Formula, Case, Method, Remark, ΔBE(Hf 4f7/2) vs. the substrate peak [eV]
clean m-HfO2(-111), "surface Hf atom (bonded to 6 O, and to As of the adsorbate; 1.1 Å below the adsorbate-free surface's top heavy atom) beside intact adsorbed AsH3, θ = 0.76 nm⁻²", PBEsol ΔSCF on r2SCAN+rVV10 geometries, "its lab check passed, but had no case like this; less sure for a transition metal in a compound", 0.18